At the r2SCAN+rVV10 level, the reaction N-H* + AlMe2(OiPr) → N-AlMe(OiPr)* + CH4 (first ligand exchange) on AlN(10-10) surface terminated by one NH2 per top-layer Al and one H per top-layer N (cell cross-section 0.93 nm² parallel to the surface) (remark: other bonds change too) shows a d(H–C) at the TS (bond formed) of 1.39 Å, a d(Al–N) at the TS (bond formed) of 1.82 Å, a TS bond length of the N–H bond that is cleaved of 1.36 Å, a TS bond length of the Al–C bond that is cleaved of 2.17 Å and a lower bound on the imaginary vibrational wavenumber of the transition state of 1120 cm⁻¹.
According to r2SCAN+rVV10, the reaction O-H* + YCp3 → O-Y(C5H5)2* + CpH (first ligand exchange) on alpha-cristobalite SiO2 (101) surface, single silanol coverage 4.9 /nm² (cell cross-section 1.63 nm² parallel to the surface) has a d(H–C) at the TS (bond formed) of 1.34 Å, a d(Y–O) at the TS (bond formed) of 2.28 Å, a TS bond length of the O–H bond that is cleaved of 1.31 Å, a length of the shortest of 5 scissile Y–C bonds in the TS geometry of 2.80 Å, a TS bond length r(Y–C), longest of 5 bonds broken in the reaction of 2.94 Å and a lower bound on the imaginary vibrational wavenumber of the transition state of 1049 cm⁻¹.
At the r2SCAN+rVV10 level, the reaction Ru(dmbd)(CO)3 → C9H9O3Ru* + H* (dissociative adsorption; dmbd = 2,3-dimethylbutadiene) on clean ruthenium (0001) surface (cell cross-section 1.01 nm² parallel to the surface) shows a TS bond length of the H–C bond that is cleaved of 1.56 Å and a lower bound on the imaginary vibrational wavenumber of the transition state of 932 cm⁻¹.
At the r2SCAN+rVV10 level, the reaction N-H* + Hf(MeCp)2Me(OMe) → N-Hf(MeCp)2(OMe)* + CH4 (Hf(MeCp)2Me(OMe) = methoxo(methyl)bis(methylcyclopentadienyl)hafnium) on amorphous Si3N4 surface with 4.3 NH2 nm⁻² and 4.3 NH nm⁻² (cell footprint 1.16 nm²) (remark: one patch of a glass that a learned potential made; the slab has a lower form) shows a dTS(H–C) of the bond formed in the reaction of 1.43 Å, a dTS(Hf–N) of the bond formed in the reaction of 2.32 Å, a dTS(N–H) of the bond cleaved in the reaction of 1.28 Å, a dTS(Hf–C) of the bond cleaved in the reaction of 2.67 Å and a lower bound on the magnitude of the imaginary vibrational frequency at the transition state of 1189 cm⁻¹.
According to r2SCAN+rVV10, the reaction O-H* + AlMe3 → O-AlMe2* + CH4 (first ligand exchange) on monoclinic HfO2(-111) with hydroxyl coverages of 2.3 OH/nm² (terminal) and 2.3 OH/nm² (bridging) (cell cross-section 1.31 nm² parallel to the surface) has a d(H–C) at the TS (bond formed) of 1.54 Å, a d(Al–O) at the TS (bond formed) of 1.90 Å, a TS bond length of the O–H bond that is cleaved of 1.12 Å, a TS bond length of the Al–C bond that is cleaved of 2.21 Å and a lower bound on the imaginary vibrational wavenumber of the transition state of 884 cm⁻¹.
At the r2SCAN+rVV10 level, the reaction O-H* + O-AlMeCl* → (O)2AlCl* + CH4 (later ligand exchange; following O-H* + AlMe2Cl → O-AlMeCl* + CH4; the grafted Al is bonded to one O and two OH of the surface) on hydroxylated α-Al2O3(0001), with 15.3 bridging OH per nm² (1.37 nm² cell) shows a d(H–C) at the TS (bond formed) of 1.43 Å, a TS bond length of the O–H bond that is cleaved of 1.19 Å, a TS bond length of the Al–C bond that is cleaved of 2.23 Å and a lower bound on the imaginary vibrational wavenumber of the transition state of 1086 cm⁻¹.
At the r2SCAN+rVV10 level, the reaction O-H* + HfCp2Me2 → O-Hf(C5H5)2Me* + CH4 (HfCp2Me2 = bis(cyclopentadienyl)dimethylhafnium) on amorphous WO3 with 4.1 OH per nm² (a model of tungsten's native oxide) (1.46 nm² cell) (remark: one patch of a glass that a learned potential made) shows a dTS(H–C) of the bond formed in the reaction of 1.54 Å, a dTS(Hf–O) of the bond formed in the reaction of 3.42 Å, a dTS(O–H) of the bond cleaved in the reaction of 1.11 Å, a dTS(Hf–C) of the bond cleaved in the reaction of 2.32 Å, a lower bound on the magnitude of the imaginary vibrational frequency at the transition state of 269 cm⁻¹ and a ΔZPE‡ relative to the separated reactants of -0.03 eV.
At the r2SCAN+rVV10 level, the reaction Si-H* + Mo(C6H6)2 → Si-Mo(C6H6)(C6H6·H)* on Si(100)-(2×1), with one H on each dimer atom (1.18 nm² cell) shows a dTS(H–C) of the bond formed in the reaction of 1.16 Å, a dTS(Mo–Si) of the bond formed in the reaction of 3.97 Å, a dTS(Si–H) of the bond cleaved in the reaction of 2.77 Å and a lower bound on the magnitude of the imaginary vibrational frequency at the transition state of 339 cm⁻¹.